At the BEEF-vdW on rev-vdW-DF2 geometries level, an ordered monolayer of the carboxylic acid C7H5F9O2 (R-COOH → RCOO* + H*, R = 1H,1H,2H,2H-perfluorohexyl, H* on a surface anion) on bare GaN(10-10) (2.43 molecules per nm², 2 per cell) (remark: this kind of calculation missed its lab check; such changes were mostly too negative) shows a change in work function after coating, taken as the vacuum-level step with band bending neglected of -0.01 eV.
According to optB88-vdW on rev-vdW-DF2 geometries, an ordered monolayer of the thiol C11H25NS (R-SH → RS* + H*, R = 11-aminoundecyl, H* on a surface anion) on clean rutile SnO2(110) (4.66 molecules per nm², 2 per cell) (remark: this kind of calculation missed its lab check; sensitive to the slab's thickness; such changes were mostly too negative; may be far off, as the layer closes the slab's gap) has a change in work function after coating, taken as the vacuum-level step with band bending neglected of -2.78 eV.
According to r²SCAN+rVV10 on rev-vdW-DF2 geometries, an ordered monolayer of the alcohol C4H10O (R-OH → RO* + H*, R = butyl, H* on a surface anion) on bare AlN(10-10) (3.24 molecules per nm², 1 per cell) (remark: this kind of calculation missed its lab check; such changes were mostly too negative) has a change in work function after coating, taken as the vacuum-level step with band bending neglected of -0.30 eV.
At the BEEF-vdW on rev-vdW-DF2 geometries level, an ordered monolayer of the thiol C18H38S (R-SH → RS* + ½ H2, R = octadecyl) on bare Co(0001) substrate (4.76 molecules per nm², 1 per cell) (remark: this kind of calculation missed its lab check; such changes were mostly too negative) shows an overlayer-induced change in work function ΔW of -1.67 eV.
According to optB88-vdW on rev-vdW-DF2 geometries, an ordered monolayer of the thiol C6H5F9S (R-SH → RS* + ½ H2, R = 1H,1H,2H,2H-perfluorohexyl) on bare Al(111) substrate (2.9 molecules per nm², 1 per cell) (remark: this kind of calculation missed its lab check; such changes were mostly too negative; noisy by about 0.05 eV; a thicker slab binds a little more weakly) has an overlayer-induced change in work function ΔW of 0.25 eV.
At the r²SCAN+rVV10 on rev-vdW-DF2 geometries level, an ordered monolayer of the alkyne C12H5F17 (R-C≡CH → RCC* + ½ H2, R = 1H,1H,2H,2H-perfluorodecyl) on bare Ru(0001) substrate (2.65 molecules per nm², 1 per cell) (remark: this kind of calculation missed its lab check; such changes were mostly too negative) shows an overlayer-induced change in work function ΔW of 0.42 eV.
At the rev-vdW-DF2 level, an ordered monolayer of the alkyne C10H18 (R-C≡CH → RCC* + ½ H2, R = octyl) on bare Ag(111) (4.63 molecules per nm², 1 per cell) (remark: this kind of calculation missed its lab check; such changes were mostly too negative) shows an overlayer-induced change in work function ΔW of -1.60 eV.
At the rev-vdW-DF2 level, an ordered monolayer of the phosphonic acid C11H23O3P (R-PO(OH)2 → RPO3H* + ½ H2, R = undec-10-enyl) on unmodified TiN (100) surface (3.74 molecules per nm², 1 per cell) (remark: this kind of calculation missed its lab check; such changes were mostly too negative) shows an overlayer-induced change in work function ΔW of 0.67 eV.
At the r²SCAN+rVV10 on rev-vdW-DF2 geometries level, an ordered monolayer of the alcohol C8H18O (R-OH → RO* + ½ H2, R = octyl) on bare Cu(100) substrate (3.94 molecules per nm², 1 per cell) (remark: this kind of calculation missed its lab check; such changes were mostly too negative) shows an overlayer-induced change in work function ΔW of -1.54 eV.
According to BEEF-vdW on rev-vdW-DF2 geometries, an ordered monolayer of the silanetriol C4H12O3Si (O-H* + R-Si(OH)3 → O-Si(OH)2R* + H2O, R = butyl) on Si(111), with one OH on each top Si atom (3.91 molecules per nm², 2 per cell) (remark: this kind of calculation missed its lab check; such changes were mostly too negative; the silanes aren't cross-linked) has a change in work function after coating, taken as the vacuum-level step with band bending neglected of 0.34 eV.
According to optB88-vdW on rev-vdW-DF2 geometries, an ordered monolayer of the phosphonic acid C10H6F17O3P (R-PO(OH)2 → RPO3H* + H*, R = 1H,1H,2H,2H-perfluorodecyl, H* on a surface anion) on bare tetragonal SrTiO3(001), TiO2-ended (3.3 molecules per nm², 1 per cell) (remark: this kind of calculation missed its lab check; such changes were mostly too negative) has a change in work function after coating, taken as the vacuum-level step with band bending neglected of 0.98 eV.
According to rev-vdW-DF2, an ordered monolayer of the thiol C18H38S (R-SH → RS* + ½ H2, R = octadecyl) on bare WC(0001), ending in W (4.55 molecules per nm², 1 per cell) (remark: this kind of calculation missed its lab check; such changes were mostly too negative) has an overlayer-induced change in work function ΔW of -2.27 eV.
At the r²SCAN+rVV10 on rev-vdW-DF2 geometries level, an ordered monolayer of the phosphonic acid C7H9O3P (R-PO(OH)2 → RPO3H* + ½ H2, R = benzyl) on bare Rh(111) substrate (4.02 molecules per nm², 2 per cell) (remark: this kind of calculation missed its lab check; such changes were mostly too negative) shows an overlayer-induced change in work function ΔW of -1.58 eV.
According to optB88-vdW on rev-vdW-DF2 geometries, an ordered monolayer of the phosphonic acid C6H7O3P (R-PO(OH)2 → RPO3H* + H*, R = phenyl, H* on a surface anion) on clean rutile GeO2(110) (3.74 molecules per nm², 2 per cell) (remark: this kind of calculation missed its lab check; sensitive to the slab's thickness; such changes were mostly too negative; a proton has passed between the heads, so the equation gives their average form) has a change in work function after coating, taken as the vacuum-level step with band bending neglected of -2.68 eV.
At the rev-vdW-DF2 level, an ordered monolayer of C6H6O (R-OH → RO* + H*, R = phenyl, H* on a surface anion) on bare (001)-oriented monoclinic ZrO2 surface (3.73 molecules per nm², 1 per cell) (remark: this kind of calculation missed its lab check; such changes were mostly too negative; the surface may rebuild to a lower form) shows a change in work function after coating, taken as the vacuum-level step with band bending neglected of -0.74 eV.
According to rev-vdW-DF2, an ordered monolayer of the carboxylic acid C11H5F17O2 (R-COOH → RCOO* + ½ H2, R = 1H,1H,2H,2H-perfluorodecyl) on bare Ti(0001) substrate (2.25 molecules per nm², 1 per cell) (remark: this kind of calculation missed its lab check; r2SCAN+rVV10's magnetism here may be an artefact; such changes were mostly too negative; a carboxylate has bent over, and binds through its carbon too; without spin, though the layer may be magnetic) has an overlayer-induced change in work function ΔW of -0.92 eV.
According to rev-vdW-DF2, an ordered monolayer of the phosphonic acid C6H2F5O3P (R-PO(OH)2 → RPO3H* + ½ H2, R = pentafluorophenyl) on bare Ta(110) (3.26 molecules per nm², 2 per cell) (remark: this kind of calculation missed its lab check; such changes were mostly too negative) has an overlayer-induced change in work function ΔW of -1.17 eV.
At the rev-vdW-DF2 level, an ordered monolayer of the carboxylic acid C12H25NO2 (R-COOH → RCOO* + H*, R = 11-aminoundecyl, H* on a surface anion) on bare monoclinic WO3(001) (3.69 molecules per nm², 2 per cell) (remark: this kind of calculation missed its lab check; such changes were mostly too negative; protons moved, so the layer isn't quite the equation's product) shows a change in work function after coating, taken as the vacuum-level step with band bending neglected of -1.82 eV.
At the rev-vdW-DF2 level, an ordered monolayer of the carboxylic acid C13H23F3O2 (R-COOH → RCOO* + ½ H2, R = 12,12,12-trifluorododecyl) on bare Pt(111) substrate (3.75 molecules per nm², 1 per cell) (remark: this kind of calculation missed its lab check; such changes were mostly too negative) shows an overlayer-induced change in work function ΔW of -0.97 eV.
According to BEEF-vdW on rev-vdW-DF2 geometries, an ordered monolayer of the carboxylic acid C7HF5O2 (R-COOH → RCOO* + H*, R = pentafluorophenyl, H* on a surface anion) on clean rutile TiO2(110) (2.61 molecules per nm², 1 per cell) (remark: this kind of calculation missed its lab check; sensitive to the slab's thickness; such changes were mostly too negative) has a change in work function after coating, taken as the vacuum-level step with band bending neglected of -0.52 eV.
At the optB88-vdW on rev-vdW-DF2 geometries level, an ordered monolayer of the aminosilane C8H21NSi (O-H* + R-SiMe2(NMe2) → O-SiMe2R* + HNMe2, R = butyl) on 4H-SiC(0001), with one OH on each top Si atom (2.44 molecules per nm², 1 per cell) (remark: this kind of calculation missed its lab check; on the hexagonally stacked one of this polytype's two terraces; such changes were mostly too negative; the uncoated slab has two close forms, which differ in work function) shows a change in work function after coating, taken as the vacuum-level step with band bending neglected of -0.25 eV.
At the BEEF-vdW on rev-vdW-DF2 geometries level, an ordered monolayer of the thiol C4H10S (R-SH → RS* + ½ H2, R = butyl) on uncoated beta-Mo2N(001) (3.69 molecules per nm², 2 per cell) (remark: this kind of calculation missed its lab check; r2SCAN+rVV10's magnetism here may be an artefact; such changes were mostly too negative) shows an overlayer-induced change in work function ΔW of -1.21 eV.
At the BEEF-vdW on rev-vdW-DF2 geometries level, an ordered monolayer of the amine C12H27N (R-NH2 → RNH2*, R = dodecyl) on theta-TaN(0001) terminated by Ta (3.84 molecules per nm², 2 per cell) (remark: this kind of calculation missed its lab check; such changes were mostly too negative) shows an overlayer-induced change in work function ΔW of -2.52 eV.
According to BEEF-vdW on rev-vdW-DF2 geometries, an ordered monolayer of the aminosilane C10H12F5NSi (O-H* + R-SiMe2(NMe2) → O-SiMe2R* + HNMe2, R = pentafluorophenyl) on α-quartz SiO2(0001) with 9.7 geminal silanols per nm² (3.25 molecules per nm², 2 per cell) (remark: this kind of calculation missed its lab check; such changes were mostly too negative; includes a rearrangement of the surface) has a change in work function after coating, taken as the vacuum-level step with band bending neglected of 0.12 eV.
According to optB88-vdW on rev-vdW-DF2 geometries, an ordered monolayer of the thiol C18H38S (R-SH → RS* + ½ H2, R = octadecyl) on unmodified RuAl (110) surface (3.99 molecules per nm², 1 per cell) (remark: this kind of calculation missed its lab check; r2SCAN+rVV10's magnetism here may be an artefact; such changes were mostly too negative; noisy by about 0.05 eV) has an overlayer-induced change in work function ΔW of -1.20 eV.
At the optB88-vdW on rev-vdW-DF2 geometries level, an ordered monolayer of the carboxylic acid C13H23F3O2 (R-COOH → RCOO* + ½ H2, R = 12,12,12-trifluorododecyl) on bare Au(111) substrate (3.92 molecules per nm², 2 per cell) (remark: this kind of calculation missed its lab check; such changes were mostly too negative; noisy by about 0.05 eV; without the herringbone reconstruction) shows an overlayer-induced change in work function ΔW of 0.54 eV.
At the r²SCAN+rVV10 on rev-vdW-DF2 geometries level, an ordered monolayer of the carboxylic acid C13H10O2 (R-COOH → RCOO* + H*, R = biphenyl-4-yl, H* on a surface anion) on clean wz-ZnO(10-10) surface (2.39 molecules per nm², 2 per cell) (remark: this kind of calculation missed its lab check; such changes were mostly too negative) shows a change in work function after coating, taken as the vacuum-level step with band bending neglected of -0.85 eV.
At the BEEF-vdW on rev-vdW-DF2 geometries level, an ordered monolayer of the aminosilane C15H35NOSi (O-H* + R-SiMe2(NMe2) → O-SiMe2R* + HNMe2, R = 11-hydroxyundecyl) on hydroxylated (0001) surface of α-Al2O3 with a bridging OH coverage of 15.3 per nm² (2.04 molecules per nm², 2 per cell) (remark: this kind of calculation missed its lab check; such changes were mostly too negative) shows a change in work function after coating, taken as the vacuum-level step with band bending neglected of 0.19 eV.
At the optB88-vdW on rev-vdW-DF2 geometries level, an ordered monolayer of the phosphonic acid C18H39O3P (R-PO(OH)2 → RPO3* + H2, R = octadecyl) on bare Ir(111) substrate (3.93 molecules per nm², 1 per cell) (remark: this kind of calculation missed its lab check; such changes were mostly too negative; noisy by about 0.05 eV) shows an overlayer-induced change in work function ΔW of -1.66 eV.
According to BEEF-vdW on rev-vdW-DF2 geometries, an ordered monolayer of the sulfonic acid C8H18O3S (R-SO3H → RSO3* + H*, R = octyl, H* on a surface anion) on bare MgO(100) (3.25 molecules per nm², 2 per cell) (remark: this kind of calculation missed its lab check; such changes were mostly too negative) has a change in work function after coating, taken as the vacuum-level step with band bending neglected of 0.98 eV.
According to r²SCAN+rVV10 on rev-vdW-DF2 geometries, an ordered monolayer of the thiol C4H10S (R-SH → RS* + H*, R = butyl, H* on a surface anion) on bare hexagonal La2O3(0001) (3.74 molecules per nm², 2 per cell) (remark: this kind of calculation missed its lab check; such changes were mostly too negative; includes a rearrangement of the surface) has a change in work function after coating, taken as the vacuum-level step with band bending neglected of -0.40 eV.
At the rev-vdW-DF2 level, an ordered monolayer of the phosphonic acid C4H11O3P (R-PO(OH)2 → RPO3H* + ½ H2, R = butyl) on unmodified TiC (100) surface (4.29 molecules per nm², 2 per cell) (remark: this kind of calculation missed its lab check; such changes were mostly too negative) shows an overlayer-induced change in work function ΔW of -0.22 eV.